DFT results

Calculations on MnIrO4 (Pmc21) with r2SCAN+D3(BJ) (remark: doubtful: differences from other cells or methods may come from unequal k-meshes, smearings or other settings) yield a spin polarisation near the Fermi level of 58.74 %.
With DFT-r2SCAN, we obtain for IrLu5LaSe2 (Amm2) an energy of formation of -0.94 eV per atom.
Calculations on PuB12 (Fm-3m) (+1% uniaxial strain along [001]) with DFT-PBEsol yield a density of states within about 0.4 eV of the Fermi level of 0.261 states/eV per atom, a spin polarisation near the Fermi level of 31.15 %, a largest spin moment on one atom of 3.994 μB, an energy relative to the unstrained cell of 1.075 meV/atom and a uniaxial stress, positive in tension of 4.248 GPa.
With DFT-r2SCAN, we obtain for MgPbSeTe (P2/m) an energy of formation of -0.83 eV per atom.
Calculations on AlCoFe (I4mm) with WC yield an energy of formation of -0.29 eV per atom.
Calculations on Co2Ru2MoNb (Cm) (under biaxial strain of -1.5% in the (001) plane, other dimensions fixed) with DFT-r2SCAN yield a density of states within about 0.4 eV of the Fermi level of 0.970 states/eV per atom.
Calculations on CdZnSr4O6 (C2/m) (external pressure of 2 GPa) with DFT-HSE06 yield a lattice constant a of 5.312 Å, a lattice constant b of 13.28 Å, a lattice constant c of 5.307 Å, a density of 5.613 g/cm³, a mean distance to the nearest neighbour of 2.191 Å and a shortest distance from Zn to its first shell of neighbours of 1.900 Å.
With DFT-r2SCAN, we obtain for A15 Mo3Sn (Pm-3n) a density of states within about 0.2 eV of the Fermi level of 0.556 states/eV per atom.
Calculations on FeCo4Ni8 (C2/m) with DFT-PBEsol yield a lattice constant a of 7.790 Å, a lattice constant b of 3.457 Å, a lattice constant c of 10.12 Å, a density of 9.303 g/cm³, a mean distance to the nearest neighbour of 2.436 Å and a β of the conventional cell of 94.75 °.
Calculations on Al3Ru4Mo (Fmmm) with DFT-r2SCAN yield a lattice constant a of 6.021 Å, a lattice constant b of 6.022 Å, a lattice constant c of 12.06 Å, a density of 8.830 g/cm³ and a mean distance to the nearest neighbour of 2.595 Å.
Calculations on YSc2InN4 (Pmmm) with PET-OMat-S (machine-learned potential) (remark: without LO-TO splitting) yield a top optical phonon of 589 cm⁻¹.
Calculations on fcc Rh with PET-OMat-S (machine-learned potential) yield a shear modulus (Hill average) of 141.7 GPa, a Young's modulus (Hill average) of 356.1 GPa, an elastic constant C11 of 389.1 GPa, an elastic constant C12 of 170.8 GPa, an elastic constant C44 of 168.8 GPa and a Poisson's ratio (Hill average) of 0.256. Experiment gives Rh (Fm-3m) a shear modulus of 147.1 GPa (fcc), a Young's modulus of 380 GPa (fcc, sample of hardness 135 HB), a C11 of 413 GPa (single crystal), a C12 of 194 GPa (single crystal), a C44 of 184 GPa (single crystal) and a Poisson's ratio of 0.26 (fcc, 298 K, annealed).